When CdKI2Br [P4/mmm] is calculated with HSE06, the calculated direct gap Eg,dir is 1.420 eV. We ran HSE06 on BaCaLi2P2 [P-3m1] and found that its calculated direct gap Eg,dir is 1.738 eV.